Computed values

Crystal & System & Theory & Remark & Binding energy E_b of the oxygen 1s level with respect to the vacuum level of the surface without adsorbates (calibrated to one measured line) [eV] & E_B(O 1s) − E_B(substrate O 1s) [eV] & O 1s initial-state shift vs. the substrate line [eV] & Core-hole screening contribution to the O 1s BE shift relative to the substrate signal [eV] \\
\hline
OH-terminated α-cristobalite SiO₂(101) bearing 4.9 single Si–OH groups per square nanometer & surface O atom (bonded to Si, and to V of the adsorbate; 0.4 Å below the adsorbate-free surface's top heavy atom) beside the adsorbed product of the step O-H* + VO(OiPr)3 → O-VO(OiPr)2* + iPrOH, coverage 0.61 per nm² & r2SCAN ΔSCF on r2SCAN+rVV10 geometries & its lab check passed, but had no case like this; the product may have lower forms & 537.17 & -0.80 & 0.11 & -0.91 \\